Calculated properties

Mo3Co3Al2 (space group R32), at 8 GPa by SG4 => density of electronic states g(E) within roughly 0.2 eV on either side of the Fermi level 0.837 states/eV per atom
Ba4P2O (space group Cmce), +1% biaxial strain in the (001) plane, other dimensions held by r2SCAN meta-GGA (remark: doubtful) => direction-averaged optical dielectric constant 6.934, orientationally averaged refractive index in the long-wavelength limit 2.633
Hf2PtTe6 (space group P-3m1) by HSE06+D3(BJ) => theoretical E_g 0.0 eV
GeNb2GaSb2 (space group P-4m2) by r2SCAN meta-GGA => lattice parameter along the a axis 3.710 angstrom, unit-cell parameter c 8.335 angstrom, density ρ 8.274 g/cm³, average nearest-neighbor distance 2.756 angstrom
Fr2NaGaCl5F (space group I4mm) by DFT (PBEsol) => minimum optical phonon frequency ω_min at the Γ point (imaginary modes negative) 22.89 1/cm, direction-averaged optical dielectric constant 3.074, orientationally averaged refractive index in the long-wavelength limit 1.753, double refraction (n_e − n_o) -0.025
Mg2Zn3S4Se (space group I-4m2) by DFT (PBEsol) (remark: without LO-TO splitting) => ω_max(Γ) 395 1/cm
TiTa3V2N6 (space group R32) by BEEF-vdW => density of electronic states g(E) within roughly 0.4 eV on either side of the Fermi level 0.373 states/eV per atom
CsAcSe2 (space group P6_3/mmc), on the lattice of CsAcS2 by r2SCAN meta-GGA => minimum optical phonon frequency ω_min at the Γ point (imaginary modes negative) 33.13 1/cm, direction-averaged optical dielectric constant 4.734, orientationally averaged refractive index in the long-wavelength limit 2.176, double refraction (n_e − n_o) -0.130